Calculated properties

When a free pair of neutral boron and lutetium atoms (lowest electronic state identified) is calculated with scalar-relativistic r2SCAN, the energy separation of the two lowest-lying electronic configurations found at an internuclear distance of 0.15 Å is 0.49 eV, the energy separation of the two lowest-lying electronic configurations found at an internuclear distance of 0.2 Å is 0.01 eV, the energy separation of the two lowest-lying electronic configurations found at an internuclear distance of 0.25 Å is 0.46 eV, the energy separation of the two lowest-lying electronic configurations found at an internuclear distance of 0.3 Å is 0.12 eV, the energy separation of the two lowest-lying electronic configurations found at an internuclear distance of 0.35 Å is 0.65 eV and the energy separation of the two lowest-lying electronic configurations found at an internuclear distance of 1.4 Å is 0.96 eV. We ran scalar-relativistic r2SCAN on an isolated pair of neutral Al and Si atoms (lowest electronic state found) and found that its energy separation of the two lowest-lying electronic configurations found at an internuclear distance of 1.4 Å is 0.49 eV, its energy separation of the two lowest-lying electronic configurations found at an internuclear distance of 1.5 Å is 0.91 eV, its energy separation of the two lowest-lying electronic configurations found at an internuclear distance of 1.8 Å is 0.27 eV, its energy separation of the two lowest-lying electronic configurations found at an internuclear distance of 2 Å is 0.34 eV and its energy separation of the two lowest-lying electronic configurations found at an internuclear distance of 2.2 Å is 0.78 eV.